Simulation summary

## alpha-iron(III) oxide, start: r²SCAN
spin-polarised G0W0 from r2SCAN results
E(lowest empty d) − E_CBM (G0W0, r2SCAN starting point): 0.00 eV

## ZnNiGe₂O₆ (C2/c), start: r²SCAN
spin-polarised G0W0 from r2SCAN results
E(lowest empty d) − E_CBM (G0W0, r2SCAN starting point): 1.53 eV